Calculated properties

* PtAl (space group P213), free-standing 0.61 nm diameter [110] nanowire, 14 atoms per repeat, as Al7Pt7: RPBE on rescaled r²SCAN geometries (remark: partly reconstructed from the ideal cut) electronic density of states at the Fermi energy, N(E$_{F}$) 0.486 states/(eV atom)
* CH$_{3}$CH$_{2}$CH$_{2}$* dissociation into CH$_{3}$CHCH$_{2}$* and H* on the Si-terminated C49-TiSi$_{2}$(021) surface (a < c < b): optB88-vdW//rev-vdW-DF2 (remark: the same calculation in rev-vdW-DF2 missed its lab check) activation energy (E$_{a}$) relative to the adsorbed reactant state 1.54 eV
* gas-phase reaction of Co(CO)$_{2}$(NO) with H$_{2}$O giving the oxidative-addition product CoH(OH)(CO)$_{2}$(NO): ωB97M-V//ωB97X-D3(BJ) (remark: this method missed its lab check on activation energies; spin-contaminated) activation enthalpy ΔH‡ at 298 K for the singlet pathway from isolated reactants 141.4 kJ mol⁻¹
* metathesis reaction ZrF$_{4}$ + AlH$_{3}$ → ZrHF$_{3}$ + AlH$_{2}$F in the gas phase: collision-limit rate theory on r²SCAN-D4//ωB97X-D3(BJ) (remark: not checked against measurements; no saddle was found, and the real rate may be far lower; the pair may be trapped as a complex) log10 k$_{∞}$ at 100 °C (upper limit, k$_{∞}$ in cm³ molecule⁻¹ s⁻¹) -13.3, log10 k$_{∞}$ at 200 °C (upper limit, k$_{∞}$ in cm³ molecule⁻¹ s⁻¹) -12.2, log10 k$_{∞}$ at 300 °C (upper limit, k$_{∞}$ in cm³ molecule⁻¹ s⁻¹) -11.4, log10 k$_{∞}$ at 400 °C (upper limit, k$_{∞}$ in cm³ molecule⁻¹ s⁻¹) -10.9
* glassy InGaZnO$_{4}$, O atom (bonded to 1 In and 2 Ga; 3.12 Å from the defect) at an O vacancy holding two H (charge +2; as one H on metal and a hydroxyl; the missing O was bonded to 3 In and 1 Ga; nearest metals In at 2.1 Å, In at 2.2 Å, Ga at 2.3 Å, In at 2.4 Å and Ga at 3.4 Å): r2SCAN (remark: not checked against measurements; a learned potential made the glass; without the cell's charged background, about 0.2 eV higher per unit of positive charge; with the core hole its sign may differ) initial-state O 1s binding energy relative to the average for oxygen in the defect-free film 0.33 eV, initial-state contribution to the O 1s binding energy shift, referenced to the same atom with no defect present 0.08 eV
* gas-phase reaction SiMe2(NMe2)2 + HF → SiMeF(NMe2)2 + CH4: PBE0-D3(BJ) (remark: not checked against measurements; the barrier from the reactants' complex may be much higher) enthalpy of activation at 298 K (one step, relative to separated reactants) 128.5 kJ mol⁻¹, Eyring activation entropy of one step at 298 K and 1 bar, with separated reactants as reference -157 J/(mol K)
* Ta (space group Im-3m): RPBE on rescaled r²SCAN geometries (remark: not checked against measurements) bulk ballistic conductance per unit area along [001] at 300 K 1.74 ×10¹⁵ S/m²
* Cu2O(100) with 5.6 bridging OH per nm² (a model of copper's native oxide), reaction O-H* + Ru(tmm)(CO)3 → O-Ru(CO)3(tmm·H)* (Ru(tmm)(CO)3 = tricarbonyl(trimethylenemethane)ruthenium) at a full inhibitor layer of acetylacetone (enol) (bound by Hacac + OH* → C5H7O2* + H2O; 2.8 per nm²), less one molecule per cell,, 1.43 nm² cell, gas at 10 Pa: transition-state theory on rev-vdW-DF2//r²SCAN+rVV10 (remark: not checked against measurements; with estimated vibrations) activation energy for reaction out of the adsorbed state from the Arrhenius equation at 250 °C 1.36 eV, log10 of the rate constant from the adsorbed state in s⁻¹ at 250 °C -0.2, log10(k$_{rev}$/s⁻¹) at 250 °C 6.7, log10(r$_{fwd}$ / s⁻¹) per site at 250 °C, reverse reaction neglected -9.7
* polar Pca2₁ HfO$_{2}$ containing Ca on 3.12% of cation sites together with compensating O-site vacancies on 1.56% of O sites, (111) layer under equibiaxial strain of +3%, one Hf$_{31}$CaO$_{63}$ special quasi-random cell, domain-wall-free switching with interchange of spacer and polar sublayers: PBEsol (remark: the same calculation in r2SCAN+rVV10 missed its lab check; another path to the same state is lower; real films switch at far lower fields) intrinsic coercive field from the maximum slope of the switching path, forward 11.1 MV/cm, E$_{c}$,int from the path's maximum slope, backward direction 10.6 MV/cm
* bare m-ZrO$_{2}$($\bar{1}$11) surface, ordered monolayer of the amine C8H19N (R-NH2 → RNH2*, R = octyl), packing density 2.25 molecules/nm², 1 per supercell: rev-vdW-DF2 (remark: this kind of calculation missed its lab check; such tilts were far too large) chain tilt with respect to the substrate normal 71 °
* gas-phase reaction e + Fe(C$_{2}$H$_{4}$)(CO)$_{3}$ → CO⁺ + Fe(C$_{2}$H$_{4}$)(CO)$_{2}$ + 2e: r²SCAN-D4//ωB97X-D3(BJ) (remark: not checked against measurements; a ground state's spin is unsure) reaction threshold energy from thermochemistry at 0 K 15.47 eV
* amorphous SiO$_{2}$ surface with Si-CH$_{3}$ species at an areal density of 4.1 nm⁻², Si atom (in a molecule with no bond to the surface; bonded to 3 O and C) of intact adsorbed Si(nPr)(OMe)3, at a coverage of 0.69/nm²: PBEsol ΔSCF on r²SCAN+rVV10 geometries (remark: not checked against measurements; one small patch, and a learned potential made the glass) core-level Si 2p3/2 binding-energy shift (relative to Si bonded to 3 O and C in gaseous Si(nPr)(OMe)3) -0.73 eV
* isolated neutral Na–P diatomic system, energies in the center-of-mass system, collision at zero impact parameter, lowest state found: scalar-relativistic r²SCAN (remark: not checked against measurements) closest-approach distance at 1000 eV 0.363 angstrom, closest-approach distance at 3000 eV 0.2232 angstrom
* single Ga atom on free-standing monolayer 1H-MoS$_{2}$ with one S of the top layer substituted by O, adatom arriving from the upper side, at its relaxed position, 81-atom periodic layer: HSE06+rVV10 on r²SCAN+rVV10 geometries (remark: the spin state depends on the k-mesh) absolute HOMO level on the vacuum scale, atom side -4.44 eV, E$_{LUMO}$ − E$_{vac}$ (atom side) -4.12 eV
* third transition state in the aqueous cleavage of the Ge-Si bond of Ge(SiH3)(OH)2-SiH3 (a cluster model of SiGe) by water, 3 further explicit waters, in pure water, associative path; at this point: 2 H transfers: ωB97M-V/SMD//B3LYP-D4 IAO partial charge of the central Ge 1.31 e, partial charge on the leaving silicon from intrinsic atomic orbital analysis -0.08 e
* m-HfO$_{2}$ (space group P21/c) with substitutional Ta at 6.25% of cation sites and N at 3.12% of anion sites, relaxed lattice parameters and positions (zero stress), one Hf$_{30}$Ta$_{2}$O$_{62}$N$_{2}$ SQS, no configurational averaging: PBEsol mean static relative permittivity at constant strain 18.9, smallest principal component of the clamped static dielectric tensor 15.3, intermediate principal static κ at fixed strain 20.0, largest principal static dielectric constant at fixed strain 21.5
* stepped H-terminated 4H-SiC(000$\bar{1}$) surface with bilayer-high steps, reaction SiCl2(g) + H* → SiHCl2* (insertion in a surface bond) at a surface Si atom at a step's edge, slab model with a 2.62 nm² lateral cell: HSE06-D3(BJ)//r²SCAN+rVV10 (remark: not checked against measurements) reactant adsorption energy (negative if bound) -0.96 eV, energy change on going from the separated reactants to the product -1.90 eV
* the reaction AlH2(EtCp)* → AlH(EtCp)* + H* on Al-terminated RuAl(100): rev-vdW-DF2 (remark: this method missed its lab check) activation energy (E$_{a}$) relative to the adsorbed reactant state 0.97 eV, transition-state energy referenced to the vapour-phase reactant -1.66 eV
* bare hexagonal La2O3(0001), surface O atom (bonded to 3 La, and to Mo of the adsorbate; 0.1 Å below the adsorbate-free surface's top heavy atom) beside the adsorbed product of the step MoO2Cl2 → MoO2Cl* + Cl*, coverage 0.83 per nm²: r²SCAN+rVV10 (remark: the product may have lower forms) shortest O–La bond length 2.35 angstrom, longest O-La bond distance 2.36 angstrom, O(surface)-Mo(adsorbate) bond distance 2.22 angstrom
* clean tungsten (110) surface, reaction Mo(PhEt)2 → C16H19Mo* + H* (by C-H scission; Mo(PhEt)2 = bis(ethylbenzene)molybdenum) at a full inhibitor layer of (dimethylamino)trimethylsilane (bound by SiMe3(NMe2) → SiC5H14N* + ½ H2; 2.0 per nm²), 1.48 nm² supercell, gas pressure 10 Pa: transition-state theory on rev-vdW-DF2//r²SCAN+rVV10 (remark: not checked against measurements; a structure isn't fully relaxed; an unconfirmed saddle; assumes that the H is carried off; other bonds change too; the inhibitors move aside, over an unknown barrier; with estimated vibrations) lg(r$_{net}$ / s⁻¹) per site, competing pathways excluded, T = 150 °C -11.4, lg(r$_{net}$ / s⁻¹) per site, competing pathways excluded, T = 250 °C -9.8, lg(r$_{net}$ / s⁻¹) per site, competing pathways excluded, T = 350 °C -8.7
* c-In$_{2}$O$_{3}$, fluorine interstitial, charge 0, spin 1/2, about C1 symmetry, nucleus: O with 4 In at 2.14 to 2.23 Å, 2.67 Å from the atom with the most spin: HSE06 ¹⁷O isotropic hyperfine coupling constant -11.2 MHz, anisotropic ¹⁷O hyperfine coupling constant b (A∥ = a + 2b) -10.8 MHz, ¹⁷O C$_{Q}$ 1.02 MHz, asymmetry parameter of the electric-field-gradient (EFG) tensor 0.88, Voronoi spin population of the atom 0.059 electrons, local s-channel spin population (PAW-sphere projection) 0.002 electrons
* CH$_{3}$CHNHCH$_{3}$(a) → CH$_{3}$CNHCH$_{3}$(a) + H(a) on the Rh(111) facet: r²SCAN+rVV10//rev-vdW-DF2 (remark: the same calculation in rev-vdW-DF2 missed its lab check; the slab's lower magnetic state isn't used) activation energy (E$_{a}$) relative to the adsorbed reactant state 0.42 eV
* SiH$_{4}$/r-TiO$_{2}$(110) (clean), undissociated, 0.87 molecules/nm²: HSE06-D3//r²SCAN+rVV10 (remark: not checked against measurements; depends on the slab's thickness; at best metastable, as a reacted form is lower in r2SCAN+rVV10) ΔE$_{ads}$ (negative means binding) -0.57 eV
* amorphous 1:3:2 indium-gallium-zinc oxide, O atom (of a hydroxyl; neighbours Ga at 1.94 Å (which has 5 O), Zn at 2.00 Å (4 O); H at 0.969 Å; 0.97 Å from the defect) at interstitial H (charge -1; as a hydroxyl; nearest metals Ga at 2.4 Å, Zn at 2.5 Å, In at 3.1 Å, Ga at 3.4 Å and Zn at 3.7 Å): r²SCAN ΔSCF (remark: a learned potential made the glass; it may ionize in a larger cell; metals trap two of the electrons, and in HSE06 such forms are almost never as stable as charge +1; without the cell's charged background, about 0.2 eV higher per unit of positive charge) O 1s core-level shift (CLS) from the mean O binding energy in the pristine film 1.13 eV